Simulation summary

Calculations on a free-standing 2D crystal of SnGeSe₂ (P2₁/m, No. 11) (thickness of 2 layers) with LDA yield a CBM depth below vacuum of 4.34 eV. Calculations on the (112̄0) face of InAl₂BP₄ (P3m1, No. 156) (5.6 Å slab) with LDA (remark: doubtful: it includes the strain energy of another functional's geometry) yield a γ_surf of 0.74 J/m^2. With WC, we obtain for CuAl2O4 (Fd-3m) a highest spin moment of any atom of 0.618 Bohr magnetons. Calculations on a neutral vacant Sn site (VSn) (site 2 of 2) in GeSn₃Si₂N₈ (C2, No. 5) (28-atom simulation cell) with PBEsol yield a total magnetic moment per cell of 4 Bohr magnetons. Calculations on NaLiBa₅CaN₂ (Amm2, No. 38) with PBE (remark: doubtful: it includes the strain energy of another functional's geometry) yield an enthalpy of mixing ΔH_mix from the P6̄m2 end members NaLiBa₆N₂ and NaLiCa₆N₂ of 9.862 meV atom⁻¹. With r²SCAN, we obtain for IrRhAl2 (P4/mmm) a cell volume per atom of 13.3 Å³/atom. Calculations on PdNi₄ (C2/m, No. 12) with PBEsol yield a net magnetization of 0.58 μB per atom. With PBE+D3(BJ), we obtain for BiSbS₃ (R3m, No. 160) a cell volume per atom of 24.6 Å³/atom. With r²SCAN, we obtain for a (100) film of PdAg3 (about 10 Å thick) a density of states N(E) averaged over approximately E_F ± 0.2 eV of 0.272 states/eV per atom. With PBE+D3(BJ), we obtain for a Cl substitutional on Te (ClTe) in Pt₂SSe₂Te (P3m1, No. 156) (doped with 11.1% chlorine) (remark: doubtful) a density of states N(E) averaged over approximately E_F ± 0.4 eV of 0.300 states/eV per atom. With PBE, we obtain for As substituting for Si in B20 CoSi (P213) (1 in 16) a lattice parameter a of 4.444 Å, a ⟨d⟩ from the doped site to its 13 NNs of 2.579 Å and a ΔV_atom/V_atom of 0.998 %. Calculations on a C substitutional on N (C_N) (site 7 of 7) in V₂W₅N₇ (Amm2, No. 38) (doped with 7.14% carbon) with PBE yield a lattice parameter a of 2.818 Å, a lattice parameter b of 2.855 Å, a unit cell dimension c of 34.43 Å, a ⟨d⟩ from the doped site to its 6 NNs of 2.181 Å and a ΔV_atom/V_atom of 0.058 %.